Calculated properties

amorphous InGaZnO4, O atom (bonded to 2 In and 1 Zn; 3.85 Å from the defect) at an O vacancy (charge +2; the missing O was bonded to 3 In and 1 Ga; nearest metals In at 2.1 Å, Ga at 2.3 Å, In at 2.5 Å, In at 3.0 Å and Ga at 3.3 Å)
functional: r²SCAN
remark: not checked against measurements; a learned potential made the glass; includes a lasting rearrangement of the glass; without the cell's charged background, about 0.2 eV higher per unit of positive charge; with the core hole its sign may differ
O 1s XPS binding energy shift (initial-state approximation) referenced to the mean of all O sites in the defect-free film: -0.03 eV
initial-state ΔBE(O 1s) vs. the same atom without the defect: 0.29 eV

amorphous In-Ga-Zn-O (In:Ga:Zn = 4:2:3), O atom (bonded to 3 In and 1 Zn; to 3 In without the defect; 2.54 Å from the defect) at an O vacancy holding one H (charge +1; as H on metal; the missing O was bonded to 1 In, 1 Ga and 1 Zn; nearest metals Ga at 2.0 Å, Zn at 2.0 Å, In at 2.2 Å, In at 3.2 Å and In at 3.3 Å)
functional: r²SCAN
remark: not checked against measurements; a learned potential made the glass; includes a lasting rearrangement of the glass; without the cell's charged background, about 0.2 eV higher per unit of positive charge; with the core hole its sign may differ
O 1s XPS binding energy shift (initial-state approximation) referenced to the mean of all O sites in the defect-free film: 0.71 eV
initial-state ΔBE(O 1s) vs. the same atom without the defect: 0.90 eV